First-principles data

Calculations on orthorhombic Cs2AgBi in Cmcm with GGA-PBE yield an a-axis lattice constant of 11.93 angstrom, a length of lattice vector b of 8.642 angstrom, a lattice constant c of 7.148 angstrom, a crystal density of 5.251 g cm⁻³, a mean nearest-neighbor separation of 3.386 angstrom and an average distance from Ag to its 2 nearest neighbors of 2.808 angstrom.

With PBE+D3(BJ), we obtain for a two-dimensional (2D) nanosheet of MoSTe (two layers, parallel, Te over Mo) an a-axis lattice constant of 3.321 angstrom, a mean nearest-neighbor separation of 2.516 angstrom, a vertical distance between the top and bottom atoms of 9.866 angstrom and a center-to-center interlayer distance of 6.481 angstrom.

Calculations on a sheet of VTeSe (two layers, parallel, Se over a hollow) with PBE+D3(BJ) yield an a-axis lattice constant of 3.418 angstrom, a mean nearest-neighbor separation of 2.553 angstrom, a vertical distance between the top and bottom atoms of 9.765 angstrom and a center-to-center interlayer distance of 6.420 angstrom.

With rev-vdW-DF2, we obtain for a two-dimensional (2D) nanosheet of Cr2Se2Te an a-axis lattice constant of 3.660 angstrom, a mean nearest-neighbor separation of 2.579 angstrom and a vertical distance between the top and bottom atoms of 6.107 angstrom.

Calculations on tetragonal AlPS2Se2 in P-4 with PBE+D3(BJ) yield an a-axis lattice constant of 5.869 angstrom, a lattice constant c of 8.630 angstrom, a crystal density of 3.129 g cm⁻³, a mean nearest-neighbor separation of 2.168 angstrom and an average distance from P to its 4 nearest neighbors of 2.163 angstrom.

Calculations on orthorhombic Sn2SSe in Pmn21 with rVV10 yield an a-axis lattice constant of 4.156 angstrom, a length of lattice vector b of 11.70 angstrom, a lattice constant c of 4.521 angstrom, a crystal density of 5.263 g cm⁻³, a mean nearest-neighbor separation of 2.747 angstrom and an average distance from Sn to its 3 nearest neighbors of 2.767 angstrom.

Calculations on B2 LiMg with GGA-PBE yield an a-axis lattice constant of 3.433 angstrom, a crystal density of 1.283 g cm⁻³, a mean nearest-neighbor separation of 2.973 angstrom and an average distance from Mg to its 8 nearest neighbors of 2.973 angstrom.

Calculations on a two-dimensional (2D) nanosheet of Bi2SeTe2 (two layers, turned 180°, Te over Te) with PBE+D3(BJ) yield an a-axis lattice constant of 4.261 angstrom, a mean nearest-neighbor separation of 3.049 angstrom, a vertical distance between the top and bottom atoms of 18.35 angstrom and a center-to-center interlayer distance of 11.07 angstrom.

With rev-vdW-DF2, we obtain for a two-dimensional (2D) nanosheet of ferrous bromide (two layers, parallel, Br over a deeper Br) an a-axis lattice constant of 3.671 angstrom, a mean nearest-neighbor separation of 2.602 angstrom, a vertical distance between the top and bottom atoms of 9.267 angstrom and a center-to-center interlayer distance of 6.247 angstrom.

Calculations on monoclinic NbMoAs2 in P21/m with GGA-PBE yield an a-axis lattice constant of 6.124 angstrom, a length of lattice vector b of 3.456 angstrom, a lattice constant c of 6.529 angstrom, a crystal density of 8.140 g cm⁻³, a mean nearest-neighbor separation of 2.555 angstrom and an angle between the a and c axes of the conventional cell of 90.67 degrees.

With rev-vdW-DF2, we obtain for orthorhombic SnGeSeTe in Pmc21 an a-axis lattice constant of 4.142 angstrom, a length of lattice vector b of 4.732 angstrom, a lattice constant c of 11.47 angstrom, a crystal density of 5.878 g cm⁻³, a mean nearest-neighbor separation of 2.728 angstrom and an average distance from Se to its 3 nearest neighbors of 2.707 angstrom.

Calculations on frankdicksonite (barium difluoride) with GGA-PBE yield an a-axis lattice constant of 6.269 angstrom, a crystal density of 4.727 g cm⁻³, a mean nearest-neighbor separation of 2.715 angstrom and an average distance from Ba to its 8 nearest neighbors of 2.715 angstrom. As measured, it has a = 6.199 Å (fluorite) and a density of 4.893 g/cm³ (cubic, 298 K).

With rev-vdW-DF2, we obtain for a two-dimensional (2D) nanosheet of GeBi2Te4 (two layers, parallel, Te over Te) an a-axis lattice constant of 4.333 angstrom, a mean nearest-neighbor separation of 3.038 angstrom, a vertical distance between the top and bottom atoms of 26.00 angstrom and a center-to-center interlayer distance of 14.92 angstrom.

Calculations on cubic In4Sb3P in P-43m with r²SCAN yield an a-axis lattice constant of 6.392 angstrom, a crystal density of 5.439 g cm⁻³, a mean nearest-neighbor separation of 2.698 angstrom and an average distance from In to its 4 nearest neighbors of 2.770 angstrom.

Calculations on a two-dimensional (2D) nanosheet of boron nitride (two layers, parallel, N over B) with rev-vdW-DF2 yield an a-axis lattice constant of 2.510 angstrom, a mean nearest-neighbor separation of 1.449 angstrom, a vertical distance between the top and bottom atoms of 3.282 angstrom and a center-to-center interlayer distance of 3.281 angstrom.

Calculations on tetragonal Cd2SSe in P-4m2 with GGA-PBE yield an a-axis lattice constant of 4.289 angstrom, a lattice constant c of 6.067 angstrom, a crystal density of 4.997 g cm⁻³, a mean nearest-neighbor separation of 2.606 angstrom and an average distance from Cd to its 4 nearest neighbors of 2.627 angstrom.

Calculations on a two-dimensional (2D) nanosheet of HfSeTe (two layers, parallel, Te over Hf) with PBE+D3(BJ) yield an a-axis lattice constant of 3.806 angstrom, a mean nearest-neighbor separation of 2.738 angstrom, a vertical distance between the top and bottom atoms of 9.940 angstrom and a center-to-center interlayer distance of 6.561 angstrom.

Calculations on trigonal InGaSb2 in P3m1 with GGA-PBEsol yield an a-axis lattice constant of 4.454 angstrom, a lattice constant c of 7.351 angstrom, a crystal density of 5.628 g cm⁻³, a mean nearest-neighbor separation of 2.698 angstrom and an average distance from In to its 4 nearest neighbors of 2.788 angstrom.

Calculations on a two-dimensional (2D) nanosheet of AsSbSe2Te (two layers, parallel, Se over As) with PBE+D3(BJ) yield an a-axis lattice constant of 3.959 angstrom, a mean nearest-neighbor separation of 2.772 angstrom, a vertical distance between the top and bottom atoms of 16.73 angstrom and a center-to-center interlayer distance of 9.768 angstrom.

With GGA-PBEsol, we obtain for monoclinic Pt2S2SeTe in Pm an a-axis lattice constant of 4.763 angstrom, a length of lattice vector b of 3.746 angstrom, a lattice constant c of 6.492 angstrom, a crystal density of 9.473 g cm⁻³, a mean nearest-neighbor separation of 2.480 angstrom and an angle between the a and c axes of the conventional cell of 90.10 degrees.

With r²SCAN, we obtain for monoclinic CdHg2Zn3Se6 in Cm an a-axis lattice constant of 7.218 angstrom, a length of lattice vector b of 12.50 angstrom, a lattice constant c of 7.303 angstrom, a crystal density of 6.320 g cm⁻³, a mean nearest-neighbor separation of 2.507 angstrom and an angle between the a and c axes of the conventional cell of 109.3 degrees.

With rev-vdW-DF2, we obtain for a two-dimensional (2D) nanosheet of elemental silicon (two layers, parallel, Si over a hollow) an a-axis lattice constant of 3.844 angstrom, a mean nearest-neighbor separation of 2.320 angstrom, a vertical distance between the top and bottom atoms of 3.868 angstrom and a center-to-center interlayer distance of 3.192 angstrom.

Calculations on a two-dimensional (2D) nanosheet of B2CTe (two layers, turned 180°, B over B) with rev-vdW-DF2 yield an a-axis lattice constant of 3.072 angstrom, a mean nearest-neighbor separation of 1.794 angstrom, a vertical distance between the top and bottom atoms of 9.333 angstrom and a center-to-center interlayer distance of 6.258 angstrom.

Calculations on ferroelectric LN in R3c with GGA-PBEsol yield an a-axis lattice constant of 5.133 angstrom, a lattice constant c of 13.81 angstrom, a crystal density of 4.674 g cm⁻³, a mean nearest-neighbor separation of 1.917 angstrom and an average distance from Nb to its 6 nearest neighbors of 1.997 angstrom. In experiments on it, a = 5.147, c = 13.856 Å (stoichiometric) and the density is 4.64 g/cm³ (trigonal, X-ray density).